Calculated properties

We ran DFT (r2SCAN) on BiLa6O12 in R-3, No. 148 and found that its total spin magnetic moment with spin-orbit coupling is 0.98 μB per formula unit.